Crystal, Symmetry, Method, Remark, Result
tetragonal Ga5P4Sb, I-4m2, optB88-vdW, -, hole eff. mass (directional harmonic avg.) 0.122 m_0
rhombohedral CuScTe2, R3m, TPSS, -, hole eff. mass (directional harmonic avg.) 0.574 m_0
rhombohedral GaZrCN, R3m, OFR2, doubtful, hole eff. mass (directional harmonic avg.) 0.299 m_0
rhombohedral CdZrN2, R-3m, MVS, doubtful, hole eff. mass (directional harmonic avg.) 0.621 m_0
rhombohedral CsKS, R-3m, PBEsol+D3(BJ), -, hole eff. mass (directional harmonic avg.) 2.761 m_0
tetragonal CuAl2AsSe2, I-4m2, PBEsol, -, hole eff. mass (directional harmonic avg.) 0.306 m_0; G_H 31.42 GPa; E_Hill 82.38 GPa; C11 125.5 GPa; C12 35.69 GPa
orthorhombic Bi2OTe2, Cmc21, PBEsol, doubtful, hole eff. mass (directional harmonic avg.) 0.368 m_0
tetragonal MgZnCdBeSe4, I-4, GLLB-SC, -, hole eff. mass (directional harmonic avg.) 0.403 m_0